monoclinic HfO₇Si₂V [C2, monoclinic], at 300 K / r2SCAN+U / lattice thermal conductivity: 7.4 W/(m K) / isotopically pure lattice thermal conductivity: 7.4 W/(m K) / lattice thermal conductivity in 100 nm grains: 4.3 W/(m K) / lattice thermal diffusivity: 3.1 mm²/s / isochoric heat capacity: 2.39 MJ/(m³ K) / heat capacity weighted anharmonic linewidth percent of frequency: 1.8
trigonal CaGaIrO₆ [P3̄1c, trigonal] / r²SCAN / mean phonon frequency: 353 cm-1 / Debye temperature of the mean phonon frequency: 677 K / widest phonon gap: 51 cm-1 / zero point energy: 65.6 meV/atom / isochoric specific heat at 298 K: 0.432 J/(g K)
orthorhombic O₃SrTi [Imma, orthorhombic], mobile holes (h⁺) / r2SCAN + SOC / Seebeck coefficient at 300 K (doping 1e+18 per cm³): 731 μV/K / Seebeck coefficient at 300 K (doping 1e+19 per cm³): 534 μV/K / Seebeck coefficient at 300 K (doping 1e+20 per cm³): 339 μV/K / Seebeck coefficient at 300 K (doping 1e+21 per cm³): 161 μV/K
rhombohedral GaLaO₃ [R3̄c, rhombohedral] / r²SCAN / rms displacement along one axis at 0 K (La): 0.034 Å / rms displacement along one axis at 0 K (Ga): 0.034 Å / rms displacement along one axis at 0 K (O): 0.059 Å